First-principles data

* Al$_2$SSe$_2$ [#12]: r²SCAN+D3(BJ) min. NN distance for Al 2.289 Å
* AlNbO$_4$ [#13]: r2SCAN min. NN distance for Al 1.878 Å